Within DFT-r2SCAN, a (111) slab of monoclinic In2Ge2O7 (terminated by O over InO) is found to have a surface relaxation Δz of the outer O atoms (relative to the slab center, outward positive) of -0.16 Å.
O vacancy in α-PbO (space group P4/nmm) (in the growth that favours it most) was studied in r²SCAN+rVV10 with HSE06 band edges (remark: further charges may be stable), where its defect formation energy at mid-gap equals 0.37 eV.
An oxygen–lanthanum divacancy (VO–VLa) in A-La2O3 was studied in PBE0, where its metastable (4-/3-) transition level above the valence band equals 5.67 eV.
Within r²SCAN+rVV10, a (131) slab of PdBaSb2 (space group Cmcm) (terminated by Pd over Sb) is found to have a surface relaxation Δz of the outer Pd atoms (relative to the slab center, outward positive) of -0.78 Å.